transition-state theory on r2SCAN+rVV10 predicts that the reaction LaCp3 → C15H14La* + H* (by C-H scission, on the surface's metal atoms; LaCp3 = tris(cyclopentadienyl)lanthanum) at a full inhibitor layer of aniline (bound by aniline → C6H6N* + ½ H2; 4.5 per nm²) on clean TiN (100) facet (1.78 nm² cell, gas at 10 Pa) (remark: not checked against measurements; other bonds change too; with estimated vibrations) has a log10 of the reverse rate constant in s⁻¹ (250 °C) of 12.9 and a log10 of the reaction probability per collision (250 °C) of -24.8.